First-principles data

When the reaction AsH3(g) → AsH2* + H* (dissociative adsorption) at two neighbouring atoms of a step's edge (bare Si and bare Si) on otherwise hydrogen-terminated Si(001) 2x1 surface with non-rebonded SB-type steps (4.73 nm² supercell) is calculated with HSE06-D3(BJ)//r2SCAN+rVV10 (remark: not checked against measurements), the adsorption energy before reaction (negative if bound) is -0.91 eV and the reaction energy (from the separated reactants to the product) is -2.75 eV.
When an In atom (neighbours O at 2.08, 2.12, 2.16, 2.17, 2.27 and 2.58 Å; nearest metal Ga at 2.99 Å; 4.58 Å from the defect) at an O vacancy holding one H (charge 0; as H on metal; the missing O was bonded to 1 In, 1 Ga and 1 Zn; nearest metals Zn at 1.8 Å, In at 2.4 Å, Ga at 2.8 Å, In at 3.2 Å and Zn at 3.4 Å) in reduced-density amorphous InGaZnO4 (ρ = 5.53 g cm⁻³) is calculated with HSE06 on r2SCAN geometries (remark: a learned potential made the glass; it may ionize in a larger cell; this form is never the stable one in HSE06), the net s spin on the atom (in its PAW sphere) is 0.002 electrons, the net p spin on the atom (in its PAW sphere) is 0.000 electrons and the net d spin on the atom (in its PAW sphere) is 0.000 electrons.